At the ωB97M-V//ωB97X-D3(BJ) level, the gas-phase dissociation GaOF⁻ → GaO + F⁻ (remark: not checked against measurements) shows a dissociation energy at 0 K of 2.99 eV.
At the ωB97M-V//ωB97X-D3(BJ) level, the gas-phase dissociation Ge(SH)3⁺ → Ge(SH)2 + SH⁺ (remark: not checked against measurements) shows a dissociation energy at 0 K of 4.68 eV.
At the ωB97M-V//ωB97X-D3(BJ) level, the gas-phase dissociation Zn(OSiMe3)2⁺ → Zn(OSiMe3) + OSiMe3⁺ (rearranged) (remark: not checked against measurements) shows a dissociation energy at 0 K of 1.40 eV.
At the ωB97M-V//ωB97X-D3(BJ) level, BHI⁻(g) → BH(g) + I⁻(g) (remark: not checked against measurements) shows a dissociation energy at 0 K of 0.97 eV.
According to ωB97M-V//ωB97X-D3(BJ), the gas-phase dissociation MnI(CO)2⁻ → Mn(CO)2 + I⁻ (remark: not checked against measurements; spin-contaminated) has a dissociation energy at 0 K of 2.00 eV.
According to ωB97M-V//ωB97X-D3(BJ), formation of CHF2⁻ and Br from the weakly bound fragment complex CHF2Br⁻ in the gas phase (remark: not checked against measurements) has a dissociation energy at 0 K of 2.97 eV.
According to ωB97M-V//ωB97X-D3(BJ), the gas-phase dissociation Ir(thd)(CO)2⁺ → Ir(thd)(CO) + CO⁺ (thd: 2,2,6,6-tetramethyl-3,5-heptanedionato) (remark: not checked against measurements) has a dissociation energy at 0 K of 9.24 eV.
According to ωB97M-V//ωB97X-D3(BJ), the gas-phase dissociation MoCp(NH2)2⁺ → MoCp(NH2)⁺ + NH2 (remark: not checked against measurements; a ground state's spin is unsure) has a dissociation energy at 0 K of 3.20 eV.
At the ωB97M-V//ωB97X-D3(BJ) level, gas-phase elimination of the OH⁻ anion from SO(OH)⁻ to leave SO (remark: not checked against measurements) shows a dissociation energy at 0 K of 2.23 eV.
According to ωB97M-V//ωB97X-D3(BJ), the gas-phase dissociation TaCl4(OSiMe3)⁺ (in loosely held pieces) → TaCl3(OSiMe3)⁺ + Cl (remark: not checked against measurements) has a dissociation energy at 0 K of 0.83 eV.
At the ωB97M-V//ωB97X-D3(BJ) level, the gas-phase dissociation SnH(vinyl)⁻ → Sn(vinyl) + H⁻ (remark: not checked against measurements) shows a dissociation energy at 0 K of 2.92 eV.
At the ωB97M-V//ωB97X-D3(BJ) level, gas-phase elimination of the SiH3⁻ anion from Co(SiH3)(CO)3⁻ to leave Co(CO)3 (remark: not checked against measurements; the double hybrid and the other functionals disagree) shows a dissociation energy at 0 K of 2.60 eV.
According to ωB97M-V//ωB97X-D3(BJ), the gas-phase dissociation InMe(hfac)⁻ → In(hfac) + CH3⁻ (hfac: hexafluoroacetylacetonato) (remark: not checked against measurements) has a dissociation energy at 0 K of 2.98 eV.
According to ωB97M-V//ωB97X-D3(BJ), the breakup of free Ta(NH2)2⁺ into the NH2⁺ fragment ion and its neutral partner Ta(NH2) (remark: not checked against measurements; a ground state's spin is unsure) has a dissociation energy at 0 K of 8.99 eV.
At the ωB97M-V//ωB97X-D3(BJ) level, the gas-phase dissociation CHF2CF2CH2F⁻ (in loosely held pieces) → CHF2CFCH2F + F⁻ (parent molecule: 1,1,2,2,3-pentafluoropropane) (remark: not checked against measurements; the ion is at best metastable) shows a dissociation energy at 0 K of 1.69 eV.
At the ωB97M-V//ωB97X-D3(BJ) level, gas-phase elimination of the NiPr2⁻ anion from HfCl3(NiPr2)⁻ to leave HfCl3 (remark: not checked against measurements) shows a dissociation energy at 0 K of 4.21 eV.
According to ωB97M-V//ωB97X-D3(BJ), loss of O⁺ from gas-phase WO2F2⁺ leaving neutral WOF2 (remark: not checked against measurements) has a dissociation energy at 0 K of 8.74 eV.
At the ωB97M-V//ωB97X-D3(BJ) level, SiH3(OCH2CF3)⁻(g) → SiH2(OCH2CF3)⁻(g) + H(g) (remark: not checked against measurements; the ion is at best metastable) shows a dissociation energy at 0 K of 1.39 eV.
According to ωB97M-V//ωB97X-D3(BJ), the unimolecular decomposition of the free TiBr4 cation to Br + TiBr3⁺ (remark: not checked against measurements) has a dissociation energy at 0 K of 1.46 eV.
According to ωB97M-V//ωB97X-D3(BJ), the gas-phase dissociation Nb(NtBu)(NEt2)⁻ → Nb(NEt2)⁻ + NtBu (remark: not checked against measurements; a ground state's spin is unsure; spin-contaminated) has a dissociation energy at 0 K of 5.26 eV.
At the ωB97M-V//ωB97X-D3(BJ) level, the breakup of free RhH(PF3)⁺ into the PF3⁺ fragment ion and its neutral partner RhH (remark: not checked against measurements) shows a dissociation energy at 0 K of 5.42 eV.
At the ωB97M-V//ωB97X-D3(BJ) level, the dissociation of rearranged SiClBrI2⁺ into SiBrI2⁺ and Cl in the gas phase (remark: not checked against measurements) shows a dissociation energy at 0 K of 2.34 eV.
At the ωB97M-V//ωB97X-D3(BJ) level, the gas-phase dissociation TaF5(AsH3)⁻ → TaF4(AsH3)⁻ (as loosely held pieces) + F (remark: not checked against measurements) shows a dissociation energy at 0 K of 5.20 eV.
At the ωB97M-V//ωB97X-D3(BJ) level, the gas-phase dissociation MoH3⁺ (rearranged) → MoH2⁺ (rearranged) + H (remark: not checked against measurements) shows a dissociation energy at 0 K of 1.95 eV.